GGA-PBE run on Ba2FeVO6 in Pmm2 (remark: doubtful: it includes the strain energy of another functional's geometry) finished: formation enthalpy = -2.5 eV per atom
GGA-PBE run on HfVS4, sheet, +2% biaxial strain in its plane finished: net spin moment = 0.2 Bohr magnetons per atom
MACE-MPA-0 (machine-learned potential) run on ordered HgSe0.5Te0.5 in R3m (remark: without LO-TO splitting) finished: highest phonon wavenumber at q = 0 (without LO–TO splitting) = 140 cm-1
vdW-DF-C09 run on Nb1 O6 Pb1 Sr1 Zr1 in I-4 finished: Fermi-level density of states = 0.329 states/eV per atom
r²SCAN run on beta-silicon nitride, uniaxial [1-100] strain of -3%, laterally clamped finished: electron band mass = 0.49 mₑ; vs experiment: Si3N4 (amorphous): electron mass 0.5 m_e (film, approximate value)
TPSS run on Ge5Si3 in P3m1 finished: cell volume per atom = 22 A^3/atom
GGA-PBEsol run on Mg3CdZn4O8 in Pm, +1.5% shear strain between [001] and [010] (remark: doubtful: the differences between the cells may be largely numerical noise or rounding) finished: hole effective mass (harmonic mean over directions) = 0.734 mₑ
r2SCAN+D3(BJ) run on B5 Ga1 N6 in P-62m, under biaxial strain of -2.4% in the (11-20) plane finished: hole effective mass (harmonic mean over directions) = 0.993 mₑ, strain energy = 14.18 meV atom⁻¹, average in-plane stress (tensile positive) = -9.836 GPa
GGA-PBEsol run on Cd1 Ga2 Ge1 N4 in I-4, under biaxial strain of -1.5% in the (001) plane (remark: doubtful) finished: hole effective mass (harmonic mean over directions) = 0.306 mₑ
r²SCAN run on SrCaSn2O6 in P4/mmm (remark: doubtful) finished: hole effective mass (harmonic mean over directions) = 1.043 mₑ
Stillinger-Weber (force field) run on WS2, sheet (remark: without LO-TO splitting) finished: highest phonon wavenumber at q = 0 (without LO–TO splitting) = 486 cm-1
GGA-PBE run on Al1 Ga1 O3 in Cm, +3% uniaxial strain parallel to [100] finished: electron band mass = 0.30 mₑ
PBE+D2 run on Co1 Mn1 O1 S1 in Cm finished: net spin moment = 0.0 Bohr magnetons per atom
GGA-PBEsol run on Al4 As1 P2 Sb1 in Pmm2 finished: cell volume per atom = 23 A^3/atom
MACE-MPA-0 (machine-learned potential) run on Al1 Co1 Ni1 Ti1 in Pmmm (remark: doubtful: it relaxed to a cell whose proportions differ from the given one's by over 8%) finished: bulk modulus K = 168 GPa
r²SCAN run on cubic rubidium fluorosilicate finished: lowest ω_opt(Γ) (< 0 if imaginary) = 84.35 cm-1, direction-averaged optical dielectric constant = 1.885, direction-averaged n(0) = 1.373, optical anisotropy Δn (n_e − n_o) = 0.000; vs experiment: refractive index 1.3534 (at 589 nm)
GGA-PBEsol run on MnZnO2 in P3m1 finished: formation enthalpy = -1.3 eV per atom
PBE+D3(BJ) run on InSbSeTe2 in Cm finished: density ρ = 6.505 g/cm3, average nearest-neighbor distance = 2.865 angstrom, unit-cell parameter a = 19.26 angstrom, b-axis lattice constant = 4.178 angstrom, lattice parameter c = 7.330 angstrom, β (conventional cell) = 98.89 deg
GGA-PBEsol run on Sc1 V1 Zn2 in P4/mmm, (100)-layered antiferromagnetic order finished: lattice parameter c = 5.818 angstrom, density ρ = 6.107 g/cm3, average nearest-neighbor distance = 2.675 angstrom
PW91 run on Br1 Ge2 N1, nanosheet, lattice parameters set to Ge2NI values finished: ionization energy = 5.5 eV
CHGNet 0.3.0 (machine-learned potential) run on TaS2, sheet, +1.6% biaxial strain in its plane (remark: without LO-TO splitting) finished: highest phonon wavenumber at q = 0 (without LO–TO splitting) = 341 cm-1
GGA-PBEsol run on silica in C2/c, -4.5% uniaxial strain parallel to [010] (remark: doubtful) finished: hole effective mass (harmonic mean over directions) = 3.547 mₑ
GGA-PBE run on C1 Hf1 P3 Ti3 in R3m, -4.5% uniaxial strain parallel to [0001] finished: unit-cell parameter a = 3.476 angstrom, lattice parameter c = 33.26 angstrom, density ρ = 6.113 g/cm3, average nearest-neighbor distance = 2.400 angstrom, minimum first-shell coordination distance d_min of P = 2.443 angstrom, largest P–ligand distance in the first coordination shell = 2.558 angstrom
HSE06@PBE run on InGaAl2P4 in P-42m, -3.6% uniaxial strain along [001] finished: computed band gap = 2.1 eV